{"compound": "tetragonal SrLa₄Mg", "space_group": "P4/mmm", "method": "DFT-PBEsol", "elastic constant C33 [GPa]": 34.69, "elastic constant C44 [GPa]": 22.62, "Poisson's ratio (Hill average)": 0.258, "longitudinal speed of sound in a polycrystal [km/s]": 2.884, "transverse speed of sound in a polycrystal [km/s]": 1.647, "elastic Debye temperature [K]": 166.3}
{"compound": "tetragonal Fr₂PtH₄", "space_group": "I4/mmm", "method": "DFT-PBEsol", "elastic constant C33 [GPa]": 27.97, "elastic constant C44 [GPa]": 6.09, "Poisson's ratio (Hill average)": 0.344, "longitudinal speed of sound in a polycrystal [km/s]": 1.780, "transverse speed of sound in a polycrystal [km/s]": 0.867, "elastic Debye temperature [K]": 100.2}
{"compound": "tetragonal CoTe", "space_group": "I4/m", "method": "DFT-r2SCAN", "elastic constant C33 [GPa]": 211.1, "elastic constant C44 [GPa]": 65.44, "Poisson's ratio (Hill average)": 0.321, "longitudinal speed of sound in a polycrystal [km/s]": 4.318, "transverse speed of sound in a polycrystal [km/s]": 2.217, "elastic Debye temperature [K]": 276.2}
{"compound": "Ni3In2", "space_group": "P-3m1", "method": "DFT-PBEsol", "elastic constant C33 [GPa]": 196.0, "elastic constant C44 [GPa]": 47.76, "Poisson's ratio (Hill average)": 0.418, "longitudinal speed of sound in a polycrystal [km/s]": 4.232, "transverse speed of sound in a polycrystal [km/s]": 1.586, "elastic Debye temperature [K]": 216.1}
{"compound": "tetragonal Ti₆CoPd", "space_group": "I4/mmm", "method": "DFT-PBEsol", "elastic constant C33 [GPa]": 182.4, "elastic constant C44 [GPa]": 78.33, "Poisson's ratio (Hill average)": 0.317, "longitudinal speed of sound in a polycrystal [km/s]": 6.007, "transverse speed of sound in a polycrystal [km/s]": 3.108, "elastic Debye temperature [K]": 418.6}
{"compound": "tetragonal CaTa₂O₆", "space_group": "P4/mmm", "method": "DFT-PBEsol", "elastic constant C33 [GPa]": 472.1, "elastic constant C44 [GPa]": 53.55, "Poisson's ratio (Hill average)": 0.303, "longitudinal speed of sound in a polycrystal [km/s]": 7.051, "transverse speed of sound in a polycrystal [km/s]": 3.746, "elastic Debye temperature [K]": 524.3}
{"compound": "tetragonal Ta₅Cr₃", "space_group": "P4/mmm", "method": "DFT-PBEsol", "elastic constant C33 [GPa]": 348.9, "elastic constant C44 [GPa]": 35.65, "Poisson's ratio (Hill average)": 0.394, "longitudinal speed of sound in a polycrystal [km/s]": 4.512, "transverse speed of sound in a polycrystal [km/s]": 1.888, "elastic Debye temperature [K]": 256.6}
{"compound": "tetragonal CsK₂AsO₄", "space_group": "I-42m", "method": "DFT-PBEsol", "elastic constant C33 [GPa]": 36.14, "elastic constant C44 [GPa]": 9.70, "Poisson's ratio (Hill average)": 0.368, "longitudinal speed of sound in a polycrystal [km/s]": 3.618, "transverse speed of sound in a polycrystal [km/s]": 1.653, "elastic Debye temperature [K]": 204.2}
{"compound": "NaBiSTe", "space_group": "R3m", "method": "DFT-PBEsol", "elastic constant C33 [GPa]": 45.33, "elastic constant C44 [GPa]": 18.78, "Poisson's ratio (Hill average)": 0.261, "longitudinal speed of sound in a polycrystal [km/s]": 3.227, "transverse speed of sound in a polycrystal [km/s]": 1.835, "elastic Debye temperature [K]": 201.0}
{"compound": "trigonal Hf₄Si₂CP", "space_group": "P-3m1", "method": "DFT-PBEsol", "elastic constant C33 [GPa]": 243.6, "elastic constant C44 [GPa]": 131.7, "Poisson's ratio (Hill average)": 0.302, "longitudinal speed of sound in a polycrystal [km/s]": 4.958, "transverse speed of sound in a polycrystal [km/s]": 2.641, "elastic Debye temperature [K]": 345.2}
{"compound": "Ca2PdAu3In2", "space_group": "P3m1", "method": "DFT-PBEsol", "elastic constant C33 [GPa]": 116.9, "elastic constant C44 [GPa]": 28.64, "Poisson's ratio (Hill average)": 0.342, "longitudinal speed of sound in a polycrystal [km/s]": 3.517, "transverse speed of sound in a polycrystal [km/s]": 1.725, "elastic Debye temperature [K]": 208.3}
{"compound": "tetragonal PbGe₄SiN₈", "space_group": "I-4", "method": "DFT-PBEsol", "elastic constant C33 [GPa]": 237.4, "elastic constant C44 [GPa]": 106.6, "Poisson's ratio (Hill average)": 0.307, "longitudinal speed of sound in a polycrystal [km/s]": 6.576, "transverse speed of sound in a polycrystal [km/s]": 3.467, "elastic Debye temperature [K]": 505.9}
{"compound": "tetragonal Zr₂PtCo₃Si₄", "space_group": "P-4m2", "method": "DFT-r2SCAN", "elastic constant C33 [GPa]": 325.6, "elastic constant C44 [GPa]": 98.26, "Poisson's ratio (Hill average)": 0.301, "longitudinal speed of sound in a polycrystal [km/s]": 6.364, "transverse speed of sound in a polycrystal [km/s]": 3.396, "elastic Debye temperature [K]": 469.8}
{"compound": "trigonal NaLi₂LaBi₂", "space_group": "P-3m1", "method": "DFT-PBEsol", "elastic constant C33 [GPa]": 63.36, "elastic constant C44 [GPa]": 31.95, "Poisson's ratio (Hill average)": 0.189, "longitudinal speed of sound in a polycrystal [km/s]": 3.439, "transverse speed of sound in a polycrystal [km/s]": 2.129, "elastic Debye temperature [K]": 238.3}
{"compound": "TlInF6", "space_group": "R-3", "method": "DFT-PBEsol", "elastic constant C33 [GPa]": 53.17, "elastic constant C44 [GPa]": 31.39, "Poisson's ratio (Hill average)": 0.143, "longitudinal speed of sound in a polycrystal [km/s]": 2.591, "transverse speed of sound in a polycrystal [km/s]": 1.672, "elastic Debye temperature [K]": 218.5}
{"compound": "Hf2Cu2GeSiAs2", "space_group": "P-4m2", "method": "DFT-r2SCAN", "elastic constant C33 [GPa]": 185.3, "elastic constant C44 [GPa]": 74.23, "Poisson's ratio (Hill average)": 0.255, "longitudinal speed of sound in a polycrystal [km/s]": 4.991, "transverse speed of sound in a polycrystal [km/s]": 2.862, "elastic Debye temperature [K]": 374.9}
{"compound": "tetragonal Hf₂MnIr₂NiAl₂", "space_group": "P-4m2", "method": "DFT-r2SCAN", "elastic constant C33 [GPa]": 284.9, "elastic constant C44 [GPa]": 101.5, "Poisson's ratio (Hill average)": 0.316, "longitudinal speed of sound in a polycrystal [km/s]": 5.005, "transverse speed of sound in a polycrystal [km/s]": 2.595, "elastic Debye temperature [K]": 352.7}
{"compound": "tetragonal KLaCl₄", "space_group": "P4/mmm", "system": "using the KLaBr₄ cell parameters", "method": "DFT-PBEsol", "elastic constant C33 [GPa]": 20.49, "elastic constant C44 [GPa]": 4.42, "Poisson's ratio (Hill average)": 0.219}
{"compound": "trigonal Cs₂CeI₆", "space_group": "P-3m1", "method": "DFT-r2SCAN", "elastic constant C33 [GPa]": 16.49, "elastic constant C44 [GPa]": 1.32, "Poisson's ratio (Hill average)": 0.341, "longitudinal speed of sound in a polycrystal [km/s]": 1.784, "transverse speed of sound in a polycrystal [km/s]": 0.877, "elastic Debye temperature [K]": 80.69}
{"compound": "hexagonal ZrWMo₂S₈", "space_group": "P-6m2", "method": "GFN1-xTB (tight binding)", "remark": "doubtful: it relaxed to a cell whose proportions differ from the given one's by over 8%", "elastic constant C33 [GPa]": 80.59, "elastic constant C44 [GPa]": 7.37, "Poisson's ratio (Hill average)": 0.315}
{"compound": "trigonal Mg₆Rh₂Pt", "space_group": "P-3m1", "method": "DFT-PBEsol", "elastic constant C33 [GPa]": 157.7, "elastic constant C44 [GPa]": 36.02, "Poisson's ratio (Hill average)": 0.289, "longitudinal speed of sound in a polycrystal [km/s]": 4.818, "transverse speed of sound in a polycrystal [km/s]": 2.626, "elastic Debye temperature [K]": 342.3}
{"compound": "Ni3P-type Ta₃Ge", "system": "using the Ta₃Si cell parameters", "method": "DFT-r2SCAN", "elastic constant C33 [GPa]": 403.8, "elastic constant C44 [GPa]": 73.32, "Poisson's ratio (Hill average)": 0.339, "longitudinal speed of sound in a polycrystal [km/s]": 4.791, "transverse speed of sound in a polycrystal [km/s]": 2.365, "elastic Debye temperature [K]": 308.6}
{"compound": "tetragonal Ce₂ZnNiN", "space_group": "P4/mmm", "method": "DFT-PBEsol", "elastic constant C33 [GPa]": 163.9, "elastic constant C44 [GPa]": 42.72, "Poisson's ratio (Hill average)": 0.310, "longitudinal speed of sound in a polycrystal [km/s]": 4.592, "transverse speed of sound in a polycrystal [km/s]": 2.409, "elastic Debye temperature [K]": 307.6}
{"compound": "Ba2Sc2O5", "space_group": "P4/mmm", "system": "at 20 GPa", "method": "DFT-r2SCAN", "elastic constant C33 [GPa]": 228.4, "elastic constant C44 [GPa]": 67.29, "Poisson's ratio (Hill average)": 0.342, "longitudinal speed of sound in a polycrystal [km/s]": 6.927, "transverse speed of sound in a polycrystal [km/s]": 3.398, "elastic Debye temperature [K]": 473.9}